Relaxed structures from a DFT study of Se on Zn's site in ZnSe (F-43m)

They can include metastable forms and reference structures, such as a clean host or a free molecule. Learned potentials proposed many of the starting structures, and made any amorphous part.

A periodic cell (Se109Zn107, charge -1, net moment 1 μB), relaxed in HSE06:
216
Lattice="0 16.9995 0 -16.9995 0 0 0 0 16.9995" pbc="T T T"
Zn -11.334 -0.001 0.002
Zn -0.001 0.006 0.007
Zn -14.163 2.825 0.003
Zn -8.5 2.833 -0.001
Zn -14.169 8.505 -0.001
Zn -11.327 11.332 0.007
Zn -14.161 14.172 0.002
Zn -8.508 14.169 0.002
Zn -2.828 14.164 -0.001
Se -15.576 1.412 1.422
Se -9.915 1.418 1.417
Se -4.255 1.424 1.411
Se -12.743 4.243 1.414
Se -7.082 4.251 1.412
Se -1.419 4.253 1.408
Se -15.579 7.08 1.418
Se -9.909 7.078 1.411
Se -4.251 7.082 1.407
Se -12.744 9.913 1.422
Se -7.08 9.914 1.408
Se -1.416 9.917 1.417
Se -15.58 12.752 1.419
Se -9.921 12.756 1.422
Se -4.253 12.754 1.418
Se -12.744 15.588 1.426
Se -7.09 15.59 1.414
Se -1.419 15.588 1.422
Zn -8.505 -0.001 2.836
Zn -2.839 0.005 2.827
Zn -11.334 2.828 2.836
Zn -5.67 2.835 2.832
Zn -0.002 2.832 2.81
Zn -14.162 5.66 2.826
Zn -8.498 5.663 2.832
Zn -2.84 5.664 2.82
Zn -11.328 8.494 2.827
Zn -5.669 8.493 2.82
Zn 0 8.499 2.831
Zn -14.166 11.333 2.833
Zn -8.501 11.331 2.81
Zn -2.834 11.333 2.831
Zn -11.34 14.167 2.842
Zn -5.672 14.17 2.826
Zn 0 14.166 2.833
Zn -14.166 16.992 2.842
Se -7.088 1.419 4.247
Se -1.426 1.437 4.23
Se -15.572 4.221 4.225
Se -9.914 4.245 4.247
Se -4.254 4.252 4.245
Se -12.739 7.072 4.237
Se -7.081 7.079 4.245
Se -1.421 7.069 4.233
Se -15.581 9.914 4.25
Se -9.896 9.907 4.229
Se -4.264 9.912 4.233
Se -7.111 12.76 4.225
Se -1.418 12.751 4.25
Se -4.261 15.593 4.237
Se -12.747 1.411 4.254
Se -12.754 12.751 4.257
Se -15.581 15.578 4.257
Se -9.921 15.585 4.254
Zn 0 0.031 5.637
Zn -0.006 5.622 5.622
Zn -2.839 8.495 5.641
Zn -11.301 11.333 5.636
Zn -5.71 11.327 5.622
Zn -5.673 0.001 5.664
Zn -14.164 2.826 5.672
Zn -8.503 2.83 5.668
Zn -2.84 2.836 5.665
Zn -11.332 5.66 5.664
Zn -5.664 5.669 5.667
Zn -14.162 8.486 5.656
Zn -8.497 8.493 5.665
Zn -0.005 11.328 5.671
Zn -14.187 14.145 5.692
Zn -8.507 14.168 5.672
Zn -2.847 14.171 5.656
Zn -11.344 16.988 5.676
Se -15.579 7.016 7.011
Se -12.698 9.901 7.028
Se -4.316 12.754 7.011
Se -1.431 15.634 7.028
Se -15.581 1.414 7.087
Se -9.922 1.411 7.08
Se -4.259 1.422 7.077
Se -12.744 4.243 7.08
Se -7.083 4.25 7.077
Se -1.422 4.245 7.08
Se -9.91 7.074 7.077
Se -4.249 7.084 7.079
Se -7.088 9.911 7.08
Se -1.433 9.9 7.052
Se -15.6 12.733 7.118
Se -9.919 12.751 7.087
Se -12.759 15.573 7.093
Se -7.09 15.588 7.08
Zn -0.014 8.434 8.433
Zn -2.899 11.321 8.435
Zn -2.84 0.005 8.498
Zn -11.337 2.825 8.5
Zn -5.667 2.838 8.498
Zn -0.002 2.832 8.501
Zn -14.166 5.667 8.493
Zn -8.494 5.666 8.498
Zn -2.827 5.675 8.506
Zn -11.328 8.493 8.498
Zn -5.658 8.506 8.507
Zn -14.101 11.313 8.473
Zn -8.501 11.331 8.501
Zn -11.352 14.15 8.521
Zn -5.666 14.166 8.493
Zn -0.021 14.229 8.475
Zn -14.182 16.98 8.521
Zn -8.508 16.995 8.5
Se -15.283 9.58 9.705
Se -1.748 13.044 9.71
Se -12.753 1.413 9.917
Se -7.101 1.432 9.907
Se -1.418 1.415 9.918
Se -9.9 4.231 9.907
Se -4.25 4.25 9.914
Se -15.58 4.25 9.915
Se -12.696 7.029 9.917
Se -7.083 7.083 9.914
Se -1.419 7.09 9.92
Se -9.918 9.914 9.918
Se -4.243 9.914 9.92
Se -12.77 12.751 9.938
Se -7.083 12.752 9.915
Se -15.582 15.562 9.938
Se -9.92 15.579 9.917
Se -4.303 15.636 9.917
Se -0.201 11.123 10.271
Zn -5.701 0.035 11.339
Zn -14.169 2.831 11.337
Zn -8.499 2.834 11.341
Zn -2.831 2.836 11.336
Zn -11.298 5.632 11.34
Zn -16.992 5.68 11.327
Zn -5.66 5.673 11.334
Zn -8.497 8.502 11.336
Zn -11.35 11.324 11.335
Zn -5.652 11.34 11.327
Zn -8.502 14.164 11.337
Zn -11.337 16.996 11.337
Zn -0.009 16.982 11.335
Zn -14.058 8.408 11.437
Zn -2.777 8.556 11.383
Zn -14.231 14.102 11.438
Zn -2.924 14.273 11.436
Se -15.584 1.411 12.75
Se -7.08 4.253 12.748
Se -1.412 4.255 12.747
Se -4.244 7.088 12.737
Se -7.077 9.921 12.747
Se -9.921 12.748 12.75
Se -12.745 15.587 12.747
Se -9.915 1.418 12.75
Se -4.251 1.422 12.755
Se -12.746 4.244 12.755
Se -15.587 7.071 12.783
Se -9.911 7.082 12.755
Se -12.741 9.934 12.798
Se -1.381 9.952 12.754
Se -15.626 12.707 12.77
Se -4.262 12.745 12.783
Se -7.089 15.587 12.755
Se -1.399 15.592 12.798
Zn -8.503 0.001 14.17
Zn -2.829 0.007 14.178
Zn -11.331 2.83 14.17
Zn -5.664 2.84 14.167
Zn 0.001 2.833 14.162
Zn -14.166 5.657 14.18
Zn -8.493 5.669 14.167
Zn -2.829 5.684 14.16
Zn -11.326 8.504 14.178
Zn -5.649 8.503 14.16
Zn -0.022 8.549 14.163
Zn -8.5 11.334 14.162
Zn -2.785 11.311 14.163
Zn -14.203 11.42 14.172
Zn -16.913 14.13 14.172
Zn -11.342 14.171 14.168
Zn -5.675 14.166 14.18
Zn -14.162 16.991 14.168
Se -12.745 1.416 15.585
Se -7.083 1.422 15.58
Se -1.416 1.427 15.591
Se -15.582 4.239 15.592
Se -9.911 4.249 15.58
Se -4.247 4.257 15.576
Se -12.744 7.079 15.59
Se -7.075 7.086 15.576
Se -1.41 7.083 15.585
Se -15.567 9.922 15.594
Se -9.905 9.917 15.592
Se -4.25 9.923 15.585
Se -12.725 12.759 15.611
Se -7.093 12.751 15.592
Se -1.411 12.765 15.594
Se -15.574 15.608 15.611
Se -9.916 15.587 15.585
Se -4.254 15.588 15.59
Zn -5.67 0.004 16.998
Zn -2.838 2.841 16.995
Zn -11.329 5.662 16.998
Zn -5.666 5.667 16.992
Zn 0 5.671 16.995
Zn -8.492 8.495 16.995
Zn -2.83 8.503 16.99
Zn -5.661 11.333 16.995
Zn 0.001 11.334 16.989

A periodic cell (Se109Zn107), relaxed in HSE06:
216
Lattice="0 16.9995 0 -16.9995 0 0 0 0 16.9995" pbc="T T T"
Zn -5.662 -0.001 0.001
Zn -8.496 2.835 0
Zn -5.674 5.673 0
Zn -14.164 8.504 0
Zn -2.834 8.504 0.004
Zn -11.326 11.325 0
Zn -5.678 11.321 0.001
Zn -0.001 11.337 0.001
Zn -8.496 14.165 0.004
Zn -2.892 2.855 0.062
Zn -14.144 14.107 0.061
Zn -2.825 14.174 0.107
Se -9.913 1.417 1.417
Se -4.25 1.39 1.444
Se -7.08 4.248 1.418
Se -12.695 4.305 1.425
Se -1.417 4.257 1.416
Se -15.583 7.087 1.417
Se -9.899 7.1 1.423
Se -4.252 7.083 1.417
Se -12.751 9.92 1.418
Se -7.089 9.911 1.422
Se -1.42 9.919 1.42
Se -15.609 12.749 1.444
Se -9.916 12.748 1.417
Se -4.283 12.716 1.432
Se -12.742 15.583 1.416
Se -7.081 15.579 1.42
Se -1.426 15.574 1.426
Se -15.424 1.576 1.535
Zn -11.324 2.836 2.833
Zn -5.665 2.824 2.836
Zn -14.164 5.675 2.833
Zn -8.496 5.665 2.833
Zn -2.84 5.672 2.84
Zn -11.334 8.504 2.833
Zn -5.671 8.496 2.837
Zn -0.005 8.504 2.834
Zn -14.176 11.334 2.835
Zn -8.503 11.329 2.837
Zn -2.846 11.328 2.846
Zn -11.328 14.159 2.84
Zn -5.672 14.154 2.846
Zn -0.108 14.174 2.825
Zn -2.825 16.892 2.825
Zn -8.496 16.995 2.834
Zn -0.062 2.855 2.892
Zn -14.144 16.938 2.892
Se -15.61 15.556 4.25
Se -12.741 1.419 4.256
Se -7.087 1.416 4.254
Se -1.444 1.39 4.25
Se -4.251 4.247 4.251
Se -15.581 4.258 4.256
Se -9.912 4.252 4.251
Se -12.748 7.087 4.251
Se -7.085 7.08 4.253
Se -1.417 7.083 4.252
Se -15.583 9.912 4.254
Se -9.92 9.915 4.253
Se -4.259 9.905 4.259
Se -12.753 12.749 4.251
Se -7.095 12.741 4.259
Se -1.433 12.716 4.283
Se -9.916 15.583 4.252
Se -4.283 15.567 4.283
Zn -11.326 0 5.674
Zn -5.678 -0.001 5.678
Zn -0.001 -0.001 5.662
Zn -14.168 2.832 5.671
Zn -8.498 2.836 5.666
Zn -2.836 2.824 5.665
Zn -11.33 5.67 5.663
Zn -5.666 5.665 5.666
Zn 0 5.673 5.674
Zn -14.164 8.502 5.666
Zn -8.501 8.499 5.667
Zn -2.837 8.496 5.67
Zn -11.335 11.333 5.666
Zn -5.671 11.328 5.671
Zn -0.001 11.321 5.678
Zn -14.176 14.164 5.665
Zn -8.503 14.163 5.67
Zn -2.846 14.154 5.672
Se -15.584 1.415 7.082
Se -9.912 1.42 7.083
Se -4.254 1.416 7.087
Se -1.418 4.248 7.08
Se -12.747 4.253 7.077
Se -7.083 4.251 7.083
Se -15.579 7.087 7.083
Se -9.916 7.083 7.083
Se -4.253 7.08 7.085
Se -12.748 9.916 7.083
Se -7.087 9.912 7.087
Se -1.422 9.911 7.089
Se -15.583 12.746 7.087
Se -9.92 12.746 7.084
Se -4.259 12.741 7.095
Se -12.751 15.581 7.079
Se -7.089 15.578 7.089
Se -1.42 15.579 7.081
Zn -14.164 0 8.496
Zn -8.493 0.003 8.493
Zn -11.329 2.84 8.493
Zn -5.666 2.836 8.498
Zn 0 2.835 8.496
Zn -14.159 5.671 8.493
Zn -8.498 5.669 8.498
Zn -2.834 5.665 8.496
Zn -16.997 8.506 8.493
Zn -11.331 8.502 8.498
Zn -5.667 8.499 8.5
Zn -14.164 11.333 8.498
Zn -8.501 11.333 8.5
Zn -2.837 11.329 8.503
Zn -11.334 14.166 8.496
Zn -5.671 14.163 8.503
Zn -0.005 14.165 8.495
Zn -2.834 16.995 8.495
Se -12.743 1.421 9.905
Se -7.084 1.42 9.912
Se -1.417 1.417 9.913
Se -15.579 4.257 9.905
Se -9.914 4.253 9.914
Se -4.252 4.252 9.912
Se -12.747 7.085 9.914
Se -7.083 7.083 9.916
Se -1.423 7.1 9.899
Se -15.579 9.916 9.912
Se -9.916 9.916 9.916
Se -4.253 9.915 9.92
Se -12.748 12.748 9.912
Se -7.085 12.746 9.92
Se -1.417 12.748 9.916
Se -15.583 15.582 9.913
Se -9.899 15.577 9.899
Se -4.252 15.583 9.916
Zn -16.994 0.005 11.323
Zn -11.297 0.011 11.297
Zn -5.674 0 11.326
Zn -14.156 2.843 11.315
Zn -8.493 2.84 11.329
Zn -2.833 2.836 11.324
Zn -16.988 5.702 11.297
Zn -11.329 5.67 11.329
Zn -5.663 5.67 11.33
Zn -14.159 8.507 11.329
Zn -8.498 8.502 11.331
Zn -2.834 8.504 11.334
Zn -11.33 11.336 11.33
Zn -5.666 11.333 11.335
Zn 0 11.325 11.326
Zn -14.164 14.166 11.324
Zn -8.496 14.166 11.334
Zn -2.84 14.159 11.328
Se -15.573 1.426 12.731
Se -9.905 1.421 12.742
Se -4.256 1.419 12.741
Se -12.745 4.254 12.745
Se -7.077 4.253 12.746
Se -1.425 4.305 12.695
Se -15.579 7.095 12.742
Se -9.914 7.085 12.746
Se -4.252 7.087 12.748
Se -12.747 9.923 12.746
Se -7.083 9.916 12.748
Se -15.581 12.743 12.741
Se -9.912 12.748 12.748
Se -12.695 15.575 12.695
Se -1.416 15.583 12.742
Se -1.418 9.92 12.751
Se -4.251 12.749 12.753
Se -7.08 15.581 12.751
Zn -14.081 0.025 14.081
Zn -16.975 2.919 14.081
Zn -0.061 14.108 14.144
Zn -2.892 16.938 14.144
Zn -8.496 0 14.164
Zn -11.315 2.843 14.156
Zn -5.671 2.832 14.168
Zn -14.156 5.684 14.156
Zn -8.493 5.671 14.159
Zn -2.833 5.675 14.164
Zn -11.329 8.507 14.159
Zn -5.666 8.502 14.164
Zn 0 8.504 14.164
Zn -14.168 11.329 14.168
Zn -8.498 11.333 14.164
Zn -2.836 11.334 14.176
Zn -11.324 14.166 14.164
Zn -5.665 14.164 14.176
Se -1.536 1.576 15.424
Se -15.423 15.464 15.423
Se -12.731 1.426 15.573
Se -7.082 1.415 15.584
Se -15.573 4.268 15.573
Se -9.905 4.257 15.579
Se -4.256 4.258 15.58
Se -12.743 7.095 15.579
Se -7.083 7.087 15.579
Se -1.417 7.087 15.583
Se -15.584 9.917 15.584
Se -9.912 9.916 15.579
Se -4.254 9.912 15.583
Se -12.741 12.743 15.58
Se -7.087 12.746 15.583
Se -1.444 12.749 15.609
Se -9.913 15.582 15.583
Se -4.25 15.556 15.609
Se -16.5 0.499 16.5
Zn -11.323 0.005 16.994
Zn -14.081 2.919 16.974
Zn -16.994 5.676 16.994
Zn -11.297 5.702 16.988
Zn -8.493 8.506 16.996

A periodic cell (Se109Zn107, charge +2), relaxed in HSE06:
216
Lattice="0 16.9995 0 -16.9995 0 0 0 0 16.9995" pbc="T T T"
Zn -11.298 0 0
Zn -5.705 0 0
Zn -8.501 2.841 0
Zn -5.678 5.677 0.004
Zn 0 5.702 0
Zn -14.158 8.499 0
Zn -8.5 8.5 0
Zn -2.842 8.499 0
Zn -11.322 11.322 0.004
Zn 0 11.294 0
Zn -8.501 14.157 0
Se -0.002 16.998 0.002
Zn -2.908 2.908 0.075
Zn -14.091 14.091 0.075
Se -9.91 1.419 1.419
Se -4.276 1.419 1.416
Se -12.748 4.252 1.428
Se -7.086 4.254 1.415
Se -1.418 4.274 1.418
Se -15.581 7.09 1.419
Se -9.916 7.083 1.418
Se -4.254 7.085 1.415
Se -12.745 9.913 1.415
Se -7.082 9.917 1.418
Se -1.419 9.908 1.419
Se -15.58 12.723 1.417
Se -9.914 12.745 1.415
Se -4.249 12.751 1.426
Se -12.725 15.581 1.418
Se -7.091 15.581 1.419
Se -15.52 1.48 1.492
Se -1.468 15.531 1.468
Zn -8.501 0 2.842
Zn -11.313 2.836 2.836
Zn -14.163 5.686 2.836
Zn -8.501 5.673 2.838
Zn -11.327 8.499 2.838
Zn -5.672 8.501 2.837
Zn 0 8.499 2.842
Zn -8.499 11.327 2.837
Zn -2.835 11.314 2.835
Zn -5.686 14.165 2.835
Zn -2.907 0.085 2.907
Zn -5.693 2.853 2.853
Zn -0.075 2.908 2.908
Zn -2.853 5.691 2.853
Zn -14.146 11.306 2.853
Zn -16.915 14.093 2.906
Zn -11.308 14.147 2.853
Zn -14.091 16.924 2.908
Se -1.426 12.751 4.249
Se -4.249 15.573 4.249
Se -12.745 1.428 4.254
Se -7.086 1.415 4.254
Se -1.417 1.419 4.276
Se -15.571 4.254 4.254
Se -9.915 4.252 4.252
Se -4.252 4.252 4.252
Se -12.748 7.085 4.252
Se -7.084 7.084 4.251
Se -1.416 7.085 4.254
Se -15.584 9.913 4.254
Se -9.915 9.916 4.251
Se -4.251 9.916 4.25
Se -12.747 12.747 4.252
Se -7.083 12.749 4.25
Se -15.58 15.583 4.276
Se -9.914 15.584 4.254
Zn -5.675 0.004 5.675
Zn 0 0 5.705
Zn -14.163 2.836 5.687
Zn -8.501 2.837 5.673
Zn -2.853 2.853 5.693
Zn -11.33 5.67 5.67
Zn -5.673 5.673 5.673
Zn -0.004 5.677 5.678
Zn -14.162 8.499 5.673
Zn -8.5 8.5 5.67
Zn -2.837 8.501 5.672
Zn -16.996 11.324 5.675
Zn -11.326 11.326 5.673
Zn -5.669 11.33 5.669
Zn -14.146 14.146 5.693
Zn -8.499 14.162 5.672
Zn -2.835 14.165 5.685
Zn -11.322 16.996 5.678
Se -15.58 1.419 7.091
Se -9.916 1.418 7.084
Se -4.254 1.415 7.086
Se -12.748 4.252 7.085
Se -7.084 4.251 7.084
Se -1.415 4.254 7.086
Se -15.581 7.084 7.084
Se -9.916 7.083 7.083
Se -4.251 7.084 7.083
Se -12.748 9.915 7.084
Se -7.083 9.917 7.083
Se -1.418 9.917 7.082
Se -15.584 12.745 7.086
Se -9.915 12.749 7.083
Se -4.251 12.749 7.083
Se -12.745 15.584 7.086
Se -7.083 15.582 7.082
Se -1.419 15.581 7.091
Zn -14.158 0 8.5
Zn -8.5 0 8.499
Zn -2.842 0 8.501
Zn -11.328 2.837 8.5
Zn -5.673 2.837 8.501
Zn 0 2.841 8.501
Zn -14.162 5.672 8.5
Zn -8.5 5.67 8.5
Zn -2.838 5.673 8.5
Zn -11.33 8.499 8.5
Zn -5.67 8.5 8.5
Zn 0 8.5 8.499
Zn -14.162 11.326 8.501
Zn -8.5 11.329 8.5
Zn -2.837 11.327 8.498
Zn -11.327 14.162 8.5
Zn -5.672 14.162 8.498
Zn 0 14.157 8.501
Se -12.747 1.415 9.915
Se -7.085 1.418 9.916
Se -1.419 1.419 9.91
Se -15.584 4.253 9.915
Se -9.916 4.251 9.916
Se -4.252 4.252 9.915
Se -12.748 7.083 9.916
Se -7.083 7.083 9.916
Se -1.418 7.083 9.916
Se -15.581 9.915 9.916
Se -9.916 9.916 9.916
Se -4.251 9.916 9.915
Se -12.748 12.748 9.915
Se -7.084 12.749 9.915
Se -1.416 12.745 9.914
Se -15.581 15.58 9.91
Se -9.916 15.582 9.916
Se -4.254 15.584 9.914
Zn -11.324 0.003 11.324
Zn 0 0 11.297
Zn -8.5 2.837 11.328
Zn -2.836 2.836 11.313
Zn -14.149 2.851 11.311
Zn -16.996 5.675 11.324
Zn -11.328 5.672 11.327
Zn -5.67 5.67 11.33
Zn -14.162 8.499 11.328
Zn -8.5 8.499 11.33
Zn -2.838 8.499 11.327
Zn -11.33 11.329 11.33
Zn -5.673 11.326 11.326
Zn -0.004 11.322 11.322
Zn -2.853 14.146 11.308
Zn -14.163 14.163 11.313
Zn -8.501 14.162 11.327
Zn -5.678 16.995 11.322
Se -15.583 1.416 12.729
Se -9.915 1.415 12.746
Se -4.254 1.428 12.745
Se -12.748 4.251 12.748
Se -7.085 4.252 12.748
Se -1.428 4.252 12.748
Se -15.584 7.084 12.746
Se -9.916 7.083 12.748
Se -4.252 7.085 12.747
Se -12.748 9.914 12.748
Se -7.084 9.915 12.748
Se -1.415 9.913 12.745
Se -15.571 12.745 12.745
Se -9.915 12.748 12.747
Se -4.253 12.747 12.747
Se -12.748 15.572 12.748
Se -7.086 15.584 12.745
Se -1.418 15.581 12.725
Zn -14.098 0.07 14.098
Zn -16.929 2.902 14.098
Zn -11.311 2.851 14.149
Zn -14.149 5.688 14.149
Zn -2.854 11.306 14.146
Zn -5.693 14.146 14.146
Zn -0.076 14.091 14.09
Zn -2.908 16.924 14.091
Zn -8.501 0 14.158
Zn -5.687 2.836 14.163
Zn -8.5 5.672 14.162
Zn -2.836 5.686 14.163
Zn -11.328 8.499 14.162
Zn -5.673 8.499 14.162
Zn 0 8.499 14.158
Zn -14.163 11.313 14.163
Zn -8.501 11.326 14.162
Zn -11.313 14.163 14.163
Se -1.491 1.479 15.52
Se -15.52 15.508 15.52
Se -12.729 1.416 15.583
Se -7.091 1.419 15.58
Se -15.583 4.271 15.583
Se -9.915 4.253 15.584
Se -4.254 4.254 15.571
Se -12.746 7.084 15.584
Se -7.085 7.084 15.581
Se -1.419 7.09 15.581
Se -15.58 9.908 15.58
Se -9.916 9.915 15.581
Se -4.254 9.913 15.584
Se -12.745 12.745 15.571
Se -7.086 12.745 15.584
Se -1.417 12.723 15.58
Se -9.91 15.58 15.581
Se -4.276 15.583 15.58
Zn -14.098 2.901 16.929
Zn -2.907 14.092 16.914
Zn -11.324 5.675 16.996
Zn -5.675 11.324 16.995

A periodic cell (Se109Zn107, charge +2), relaxed in HSE06:
216
Lattice="0 16.9995 0 -16.9995 0 0 0 0 16.9995" pbc="T T T"
Zn -11.296 0.002 -0.001
Se 0 0 0
Zn -8.499 2.844 -0.002
Zn -5.676 5.679 0.002
Zn 0.001 5.704 -0.002
Zn -14.156 8.501 -0.002
Zn -11.321 11.324 0.002
Zn -2.906 2.91 0.073
Zn -14.089 14.093 0.073
Se -9.908 1.421 1.417
Se -4.274 1.421 1.415
Se -12.746 4.254 1.426
Se -7.085 4.256 1.413
Se -1.417 4.276 1.416
Se -15.579 7.092 1.417
Se -9.914 7.086 1.416
Se -4.252 7.088 1.414
Se -12.744 9.915 1.413
Se -7.081 9.919 1.416
Se -1.417 9.91 1.417
Se -15.578 12.725 1.415
Se -9.912 12.747 1.414
Se -4.247 12.753 1.424
Se -12.724 15.583 1.416
Se -7.089 15.583 1.417
Se -15.518 1.482 1.489
Se -1.467 15.533 1.467
Zn -8.499 0.002 2.84
Zn -11.311 2.838 2.835
Zn -14.162 5.688 2.834
Zn -8.499 5.675 2.836
Zn -16.998 8.501 2.84
Zn -11.325 8.501 2.836
Zn -5.67 8.503 2.836
Zn -8.497 11.329 2.836
Zn -2.833 11.316 2.833
Zn -5.684 14.167 2.833
Zn -2.905 0.086 2.905
Zn -5.691 2.855 2.851
Zn -0.074 2.91 2.906
Zn -2.851 5.693 2.851
Zn -14.144 11.309 2.852
Zn -16.914 14.095 2.905
Zn -11.306 14.149 2.851
Zn -14.089 16.926 2.906
Se -9.913 4.254 4.25
Se -12.746 7.087 4.25
Se -7.082 7.087 4.249
Se -9.913 9.918 4.249
Se -4.249 9.918 4.249
Se -7.081 12.751 4.249
Se -1.424 12.753 4.247
Se -4.247 15.575 4.247
Se -12.743 1.43 4.253
Se -7.084 1.417 4.252
Se -1.415 1.421 4.274
Se -15.569 4.256 4.252
Se -4.251 4.254 4.251
Se -1.414 7.088 4.252
Se -15.583 9.916 4.252
Se -12.745 12.749 4.251
Se -15.578 15.585 4.275
Se -9.912 15.586 4.252
Zn -16.998 0.002 5.703
Zn -5.673 0.006 5.673
Zn -14.162 2.838 5.685
Zn -8.499 2.839 5.671
Zn -2.852 2.855 5.691
Zn -11.328 5.672 5.669
Zn -5.671 5.675 5.671
Zn -0.002 5.679 5.676
Zn -14.16 8.501 5.671
Zn -8.498 8.502 5.668
Zn -2.836 8.503 5.67
Zn -16.994 11.326 5.673
Zn -11.324 11.328 5.671
Zn -5.668 11.332 5.668
Zn -14.144 14.148 5.691
Zn -8.497 14.164 5.67
Zn -2.833 14.167 5.684
Zn -11.321 16.998 5.676
Se -15.578 1.421 7.089
Se -9.914 1.42 7.083
Se -4.252 1.417 7.084
Se -12.746 4.254 7.083
Se -7.082 4.253 7.082
Se -1.414 4.256 7.084
Se -15.579 7.086 7.083
Se -9.914 7.086 7.082
Se -4.249 7.087 7.082
Se -12.746 9.918 7.082
Se -7.081 9.919 7.081
Se -1.416 9.919 7.081
Se -15.583 12.748 7.084
Se -9.913 12.751 7.082
Se -4.249 12.751 7.081
Se -12.743 15.586 7.084
Se -7.081 15.584 7.081
Se -1.417 15.583 7.089
Zn -14.156 0.002 8.499
Zn -8.498 0.002 8.498
Zn -2.84 0.002 8.499
Zn -11.326 2.839 8.498
Zn -5.671 2.839 8.499
Zn 0.002 2.844 8.499
Zn -14.161 5.674 8.498
Zn -8.498 5.672 8.498
Zn -2.836 5.675 8.499
Zn -11.328 8.501 8.498
Zn -5.668 8.502 8.498
Zn 0.002 8.502 8.498
Zn -14.16 11.328 8.499
Zn -8.498 11.331 8.498
Zn -2.836 11.329 8.497
Zn -16.998 14.16 8.499
Zn -11.325 14.164 8.499
Zn -5.67 14.164 8.497
Se -12.745 1.417 9.913
Se -7.083 1.42 9.914
Se -1.417 1.421 9.908
Se -15.582 4.255 9.913
Se -9.914 4.253 9.914
Se -4.25 4.254 9.913
Se -12.747 7.086 9.914
Se -7.082 7.086 9.914
Se -1.416 7.086 9.914
Se -15.579 9.917 9.914
Se -9.914 9.918 9.914
Se -4.249 9.918 9.913
Se -12.746 12.75 9.913
Se -1.414 12.747 9.912
Se -7.082 12.751 9.913
Se -15.579 15.583 9.908
Se -9.914 15.584 9.914
Se -4.252 15.586 9.912
Zn -11.322 0.006 11.322
Zn 0.001 0.002 11.295
Zn -8.499 2.839 11.326
Zn -2.835 2.838 11.311
Zn -14.147 2.853 11.309
Zn -16.994 5.678 11.322
Zn -11.326 5.674 11.326
Zn -5.669 5.672 11.328
Zn -14.161 8.501 11.326
Zn -8.498 8.501 11.328
Zn -2.836 8.501 11.325
Zn -11.328 11.331 11.328
Zn -5.671 11.328 11.324
Zn -0.002 11.324 11.32
Zn -2.851 14.149 11.306
Zn -14.162 14.165 11.311
Zn -8.499 14.164 11.325
Zn -5.676 16.998 11.32
Se -15.582 1.418 12.727
Se -9.913 1.417 12.745
Se -4.253 1.43 12.743
Se -12.746 4.253 12.746
Se -7.084 4.254 12.746
Se -1.426 4.254 12.746
Se -15.582 7.087 12.745
Se -9.914 7.086 12.747
Se -4.25 7.087 12.746
Se -12.746 9.916 12.746
Se -7.082 9.918 12.746
Se -1.414 9.915 12.743
Se -15.569 12.747 12.743
Se -9.913 12.75 12.746
Se -4.251 12.749 12.745
Se -12.746 15.574 12.746
Se -7.084 15.586 12.743
Se -1.417 15.583 12.724
Zn -14.096 0.073 14.096
Zn -16.927 2.904 14.096
Zn -11.309 2.853 14.147
Zn -14.147 5.691 14.147
Zn -2.852 11.309 14.144
Zn -5.691 14.148 14.144
Zn -0.073 14.093 14.089
Zn -2.906 16.926 14.089
Zn -8.499 0.002 14.156
Zn -5.685 2.838 14.161
Zn -8.499 5.674 14.161
Zn -2.835 5.688 14.161
Zn -11.326 8.501 14.161
Zn -5.671 8.501 14.16
Zn 0.002 8.501 14.156
Zn -14.162 11.315 14.162
Zn -8.499 11.328 14.16
Zn -11.311 14.165 14.161
Se -1.489 1.482 15.518
Se -15.518 15.51 15.518
Se -12.727 1.418 15.581
Se -7.089 1.421 15.578
Se -15.582 4.273 15.581
Se -9.913 4.255 15.582
Se -4.253 4.256 15.569
Se -12.745 7.087 15.582
Se -7.083 7.086 15.579
Se -1.417 7.092 15.579
Se -15.579 9.911 15.578
Se -9.914 9.917 15.579
Se -4.252 9.916 15.582
Se -12.743 12.747 15.569
Se -7.084 12.748 15.582
Se -1.415 12.725 15.578
Se -9.908 15.583 15.579
Se -4.274 15.585 15.578
Zn -14.096 2.904 16.927
Zn -2.905 14.095 16.914
Zn -5.703 0.002 16.998
Zn -11.322 5.678 16.994
Zn -8.498 8.502 16.998
Zn -2.84 8.501 16.998
Zn -16.998 11.296 16.998
Zn -5.673 11.326 16.994
Zn -8.499 14.16 16.998
